{"compound": "the reaction Ru(EtCp)(dmpd)* + O* → Ru(dmpd)* + cyclo[C(CH2CH3)(O)CHCHCHCH]* on Ru(0001)", "system": "dmpd: 2,4-dimethylpentadienyl", "method": "harmonic transition-state theory on r2SCAN+rVV10//rev-vdW-DF2", "remark": "the same calculation in rev-vdW-DF2 missed its lab check on barriers; a lower path, on which other bonds change too, may exist; only an estimate, as no saddle converged", "300 °C reverse rate constant per site at unit coverages, log10(k/s⁻¹)": -17.1}
{"compound": "reaction Ti(CH3CH(CH3)O)3(CH3C(CH3)O)* → Ti(CH3CH(CH3)O)3* + CH3C(CH3)O* on Si-terminated C49-TiSi2(021) (axes a < c < b)", "method": "harmonic transition-state theory on r2SCAN+rVV10//rev-vdW-DF2", "remark": "the same calculation in rev-vdW-DF2 missed its lab check on barriers; the surface itself rearranges; the barrier may be too low, as DFT didn't follow the whole path", "300 °C reverse rate constant per site at unit coverages, log10(k/s⁻¹)": -0.2}
{"compound": "PH2* dissociation to PH* and H* on the Mo/N termination of β-Mo2N(001)", "method": "harmonic transition-state theory on optB88-vdW//rev-vdW-DF2", "remark": "the same calculation in rev-vdW-DF2 missed its lab check on barriers; the program warned about an electronic state; the saddle is mainly another motion than the bond's breaking", "300 °C reverse rate constant per site at unit coverages, log10(k/s⁻¹)": 2.4}
{"compound": "loss of one Br atom from adsorbed AlH3Br to the Mo(110) surface, leaving AlH3* and Br*", "method": "harmonic transition-state theory on r2SCAN+rVV10//rev-vdW-DF2", "remark": "the same calculation in rev-vdW-DF2 missed its lab check on barriers; no saddle, as the path falls straight to the products; further bonds break past the saddle", "300 °C reverse rate constant per site at unit coverages, log10(k/s⁻¹)": 9.7}
{"compound": "RhCl(PF3)* → RhCl* + PF3* on Rh(111) precovered with 6.0 N atoms/nm²", "system": "lateral cell area: 1.01 nm²", "method": "harmonic transition-state theory on rev-vdW-DF2", "remark": "this method missed its lab check on clean surfaces' barriers; the layer rearranges into a lower form than its reference; the layer has a lower arrangement that the search missed", "300 °C reverse rate constant per site at unit coverages, log10(k/s⁻¹)": 1.4}
{"compound": "the reaction HF* → F* + H* on Si-terminated tetragonal MoSi2(112) precovered with 14.5 F per nm²", "system": "1.24 nm² cell", "method": "harmonic transition-state theory on rev-vdW-DF2", "remark": "this method missed its lab check on clean surfaces' barriers; the surface itself rearranges; the layer has a lower arrangement that the search missed; the layer rearranges into a higher form than its reference, and a lower one may exist; may include a further rebuilding of the surface", "300 °C reverse rate constant per site at unit coverages, log10(k/s⁻¹)": -3.3}
{"compound": "the reaction Al(CH3)3Cl* + Cu* → Al(CH3)2Cl* + Cu(CH3)* on Al-terminated θ-CuAl2(001)", "method": "harmonic transition-state theory on RPBE//rev-vdW-DF2", "remark": "the saddle is only one stage's, and another may be higher; DFT didn't follow the whole path", "300 °C reverse rate constant per site at unit coverages, log10(k/s⁻¹)": 6.0}
{"compound": "decomposition AlH2I* → AlHI* + H* over Al-terminated γ-TiAl(110)", "method": "harmonic transition-state theory on rev-vdW-DF2", "remark": "this method missed its lab check on barriers", "300 °C reverse rate constant per site at unit coverages, log10(k/s⁻¹)": 9.1, "log10 of the reactive sticking coefficient at 300 °C": 0.0}
{"compound": "dissociation of surface-bound cyclo[CH(CH2CH3)CH2CH2CH2CH2] into cyclo[C(CH2CH3)CH2CH2CH2CH2]* and H* on CoSi2(111) terminated by Si", "method": "harmonic transition-state theory on RPBE//rev-vdW-DF2", "300 °C reverse rate constant per site at unit coverages, log10(k/s⁻¹)": 4.8, "log10 of the reactive sticking coefficient at 300 °C": -19.7}